borophosphosilicate glass with three B and two P to 14 Si (modelled as Si28B6P4O75), one NH3 molecule, at one cell's bottleneck, in a ring of 7 Si, 1 B, 1 P and 9 O atoms, centred 2.09 Å from the nearest atom of the undisturbed glass, closest contact H to O 2.24 Å; r2SCAN on r2SCAN+rVV10 geometries (remark: not checked against measurements; the glass is a bond-switching model; a lower path may be missing); barrier to permeation (highest point of the easiest path through the glass, relative to the free gas) 0.61 eV; barrier to diffusion (highest point of the easiest path through the glass, relative to the lowest site) 1.43 eV
amorphous SiO2 (densified), one He atom, bottleneck geometry for a single cell: centre to nearest atom of the empty glass 1.9 Å, ring composition 10 Si and 10 O, shortest guest–glass separation He···O 2.16 Å; PBE0-D3(BJ) on r2SCAN+rVV10 geometries (remark: not checked against measurements; the glass is a bond-switching model); barrier to permeation (highest point of the easiest path through the glass, relative to the free gas) 0.49 eV; barrier to diffusion (highest point of the easiest path through the glass, relative to the lowest site) 0.52 eV